DFT results

compound & symmetry & system & theory & result \\
\hline
Sc3Hf5N8 & R-3m & neutral Sc-on-Hf antisite (site 2 of 3), 32-atom cell, from the pure elements & PBEsol & defect formation energy -0.59 eV \\
orthorhombic FeCrW$_{2}$Mn$_{12}$ & #44 & - & PBEsol & energy of formation 0.08 eV per atom \\
MnP-type PtSi & - & Bi replacing Pt, 1 out of 16 & PET-OMat-S (machine-learned potential) & substitution energy 4.51 eV \\
Sc6InS4 & P21/m & neutral Sc vacancy (6-fold site), 44-atom cell, from the pure elements & r²SCAN & defect formation energy 1.32 eV \\